formula; case; functional; result
wurtzite InN; (10-10)-plane biaxial strain: -0.75%; DFT-PBEsol; "energy relative to the unstrained cell 1.264 meV/atom; mean in-plane stress, positive in tension -1.626 GPa"
WMoS4; sheet, -1.5% biaxial strain in its plane; DFT-PBEsol; "energy relative to the unstrained cell 7.786 meV/atom; mean in-plane stress, positive in tension -2.871 N/m"